## ordered Zr₀.₅Ti₀.₅CoNi₆ (No. 139)
PET-OMat-S (machine-learned potential) results
volume: 12 Å3/atom

## Ge1 Sc1 Zn2 (No. 123), neutral Ge vacancy (V_Ge), vs. pure elements, 32 atoms/cell
MS-PBEl results
remark: doubtful: it includes the strain energy of another functional's geometry
energy of formation: 1.9 eV

## ordered Ga₀.₂₅Al₀.₇₅P₀.₅As₀.₅ (No. 35), Sn-for-Ga substitution (Sn_Ga), sublattice concentration 1/4
r2SCAN results
substitution energy E_sub: 1.8 eV

## BaMg2Sn2 (P4/nmm), (100) surface, 7.3 Å film
HSE06 results
computed E_gap: 0.0 eV

## ordered GaP₀.₆As₀.₄ (No. 44)
LDA results
hole effective mass (harmonic mean over directions): 0.147 m0

## InAl5Sb6 (P3m1), neutral Al vacancy (site 1 of 5), 48-atom cell
TASK results
remark: doubtful
net μ_spin per cell: 1.022 Bohr magnetons

## Cd3Hg2S4Se (I-4m2), (100) surface, 8.3 Å film
r2SCAN results
E_vac − E_VBM: 5.8 eV

## Ag1 Mg1 Sr1 Zn1(112̄0) (No. 160), slab thickness = 7.0 Å
PBEsol results
surface formation energy: 0.8 J m⁻²

## C4 O1 Ti5(001) (No. 71), slab thickness = 22.8 Å
LDA results
workfunction: 3.8 eV

## Be1 S2 Te2 Zn3 (No. 35)
PBEsol results
B0: 65 GPa

## Cu1 Hf6 Zn5 (No. 12), Au-for-Zn substitution (Au_Zn) (site 1 of 3), sublattice concentration 1/10
PET-OMat-S (machine-learned potential) results
substitution energy E_sub: -0.3 eV

## ordered Mg₀.₁₂₅Zn₀.₈₇₅O (No. 160), neutral O vacancy (V_O) (site 4 of 8), vs. pure elements, 48 atoms/cell
PBEsol results
energy of formation: 3.8 eV

## Ag1 Hg2 Pd4 (No. 71)
r2SCAN results
computed E_gap: 0.0 eV

## SrTiF5 (C2/c), neutral Ti-on-Sr antisite, 28-atom cell
PBEsol results
net μ_spin per cell: 6 Bohr magnetons
largest on-site spin moment: 1.166 Bohr magnetons

## Ni2 Pd1 Zn3(110) (No. 123), slab thickness = 5.9 Å
r2SCAN results
mean nearest-neighbor separation: 2.462 Å
extent of the slab's atomic coordinates along the surface normal: 4.098 Å
min. internuclear distance: 2.355 Å

## Ag1 Ba2 O4(100) (No. 139), slab thickness = 10.3 Å
HSE06 results
remark: doubtful
workfunction: 4.6 eV

## InAl5P6 (C222), S substituting for P (next to 3 Al and 1 In), 1 in 12
HSE06 results
computed maximum gap around the Fermi energy: 2.094 eV
computed energy separation between the highest filled and lowest empty states: 0.000 eV

## ZrMnP (Pnma), (010) surface, 3.6 Å film
r2SCAN results
D(E) averaged from about 0.2 eV below to about 0.2 eV above EF: 0.759 states/eV per atom
degree of spin polarisation around EF: -7.28 %
largest on-site spin moment: 3.829 Bohr magnetons

## Hg1 Se1 Sn1(112̄0) (No. 156), slab thickness = 10.3 Å
TASK results
computed direct band gap: 1.757 eV

## FrAt (francium astatide) (No. 221)
PET-MAD-S 1.6 (machine-learned potential) results
E_f: -1.6 eV per atom

## TaNbMoMn (P4mm), (110) surface, 11.0 Å film
r2SCAN results
remark: doubtful: the cells may be in different spin or electronic states, so their differences needn't come from the stated change
mean nearest-neighbor separation: 2.616 Å
extent of the slab's atomic coordinates along the surface normal: 8.971 Å
min. internuclear distance: 2.476 Å

## Mo2 Nb1 Se5 Te3 Ti1 (No. 6)
mBEEF results
remark: doubtful: it includes the strain energy of another functional's geometry
ΔH_mix relative to TiMo₂NbSe₈ (Pmm2) and TiMo₂NbTe₈ (Pmm2): 9.927 meV per atom

## Cu3 In1 O2(110) (No. 64), slab thickness = 4.6 Å
N12 results
E_vac − E_VBM: 4.4 eV

## Al1 C2 Hf4 Se1 (No. 187)
MACE-MPA-0 (machine-learned potential) results
remark: without LO-TO splitting
ω_max(Γ): 461 1/cm

## Br2 Pb2 Se1 (No. 166)
r2SCAN+rVV10 results
volume: 33 Å3/atom

## wurtzite InSb (P63mc)
PET-OMAD-S+D3(BJ) (machine-learned potential) results
shear modulus (VRH average): 18.07 GPa
isotropic Young's modulus in the Voigt–Reuss–Hill (VRH) scheme: 47.43 GPa
C11: 67.40 GPa
C12: 32.37 GPa
C13: 25.53 GPa
C33: 77.15 GPa
experimental value: InSb (zincblende, F-43m): shear modulus = 24.2 GPa (isotropic polycrystal average), Young's modulus = 61.9 GPa (isotropic polycrystal average)

## Cu1 Ir8(110) (No. 139), slab thickness = 17.2 Å
r2SCAN results
surface formation energy: 3.0 J m⁻²

## Fe6GaGe (P-6m2), neutral Ge-on-Fe antisite (site 2 of 2), 24-atom cell
AM05 results
D(E) averaged from about 0.4 eV below to about 0.4 eV above EF: 0.840 states/eV per atom
degree of spin polarisation around EF: -31.12 %
net μ_spin per cell: 35.85 Bohr magnetons
largest on-site spin moment: 2.188 Bohr magnetons

## Co1 H3 Sc1 (No. 63)
HSE06 results
remark: doubtful: it includes the strain energy of another functional's geometry
E_f: -0.5 eV per atom

## Pb₂GeO₄ (lead orthogermanate) (No. 70)
PBEsol0 results
computed E_gap: 3.6 eV

## Ba1 Ca6 (No. 148)
optPBE-vdW results
D(E) averaged from about 0.2 eV below to about 0.2 eV above EF: 1.413 states/eV per atom

## Mg3MnO4 (Cmmm), Fe substituting for Mn, 1 in 8
r2SCAN+rVV10 results
computed maximum gap around the Fermi energy: 1.230 eV
computed energy separation between the highest filled and lowest empty states: 1.230 eV